DFT results

MoFeB₂ in Pmc2₁ | RPBE | density of states N(E) averaged over approximately EF ± 0.2 eV: 0.578 states/eV per atom | spin polarisation of the electronic states near the Fermi level: -36.79 % | maximum atom-resolved spin moment: 1.648 μ_B
TiNbMo₂ in Imm2, +2.4% equibiaxial strain in (001) | rev-vdW-DF2 | computed band gap Eg: 0.0 eV
TiSiGe in C2/m, +1.2% equibiaxial strain in (001) | DFT-LDA | cell volume per atom: 15 Å³ per atom
Zn₂SnSiN₄ in Pc | GGA-PBE | cell volume per atom: 12 Å³ per atom
Ru3Rh in P-6m2, -1.5% biaxial strain in the (0001) plane, other dimensions held | GGA-PBE | density of states N(E) averaged over approximately EF ± 0.2 eV: 0.869 states/eV per atom | average Fermi velocity: 5.377 10⁵ m/s | energy relative to the unstrained structure: 14.09 meV per atom | average in-plane normal stress (+ tensile, − compressive): -11.60 GPa
Mg₃SSe₂ in P3m1, -1.5% strain applied along the [112̄0] axis | SevenNet-l3i5 (machine-learned potential) | cell volume per atom: 25 Å³ per atom
YAgTe₂ in P4̄2₁m, uniaxially strained by +2% along [110], zero transverse strain | GGA-PBEsol | computed band gap Eg: 0.8 eV
wurtzite AlP in P63mc | DFT-LDA | lowest ω_opt(Γ) (< 0 if imaginary): 99.83 1/cm